Within PET-OMat-S (machine-learned potential), NbO2 in Fm-3m is found to have an isotropic shear modulus μ (Hill approximation) of 145.3 GPa, a Young's modulus (Voigt–Reuss–Hill average) of 369.1 GPa, a structural energy difference relative to the I41/a form of 167.1 meV/atom, a polycrystalline Poisson's ratio ν (Hill average) of 0.271, a polycrystalline longitudinal elastic wave velocity v_l of 8.449 km s⁻¹ and a v_t (polycrystal) of 4.738 km s⁻¹. In experiments on NbO2 (tetragonal, I41/a), the shear modulus is 97.19 GPa (296 K, Hill average from single-crystal constants, ultrasonic pulse), the Poisson's ratio is 0.318 (298 K, Hill average from single-crystal constants, ultrasonic pulse), the longitudinal speed of sound is 7.832 km/s (296 K, Hill average from single-crystal constants, ultrasonic pulse) and the transverse speed of sound is 4.041 km/s (296 K, Hill average from single-crystal constants, ultrasonic pulse).

Within r²SCAN, MoPO5 in C2/c (at 2 GPa) is found to have a magnetic moment per atom of 0.14 μB/atom.

Within SCAN, Mg2HgMnTe4 in P3m1 (remark: not the ground state) is found to have a magnetic moment per atom of 0.62 μB/atom.

Within GGA-PBEsol, Fe6PtNi in I4/mmm is found to have a cell parameter a of 5.087 Å, a c of 7.269 Å, a theoretical density of 10.39 g/cm³ and a mean nearest-neighbor separation of 2.544 Å.

CrNi7 in P4/mmm was studied in MEAM (force field), where its bulk modulus B_0 equals 186 GPa.

Within r²SCAN, LiSeAsTe in Cm is found to have a theoretical density of 4.883 g/cm³, a mean nearest-neighbor separation of 2.531 Å, a cell parameter a of 5.762 Å, a b-axis lattice constant of 5.627 Å, a c of 6.072 Å and a β (conventional cell) of 94.89 degrees.

Within WC, CoAl in R-3m is found to have a formation energy per atom of -0.25 eV per atom. In the lab, CoAl (Pm-3m) shows a formation enthalpy of -110 kJ/mol.

GdNbO4 in C2/c ((001) in-plane biaxial strain of +2%) was studied in GGA-PBEsol, where its longest center-to-vertex distance in the O coordination polyhedron equals 1.904 Å and its out-of-plane strain ε_⊥ for the (001) orientation equals -1.827 %.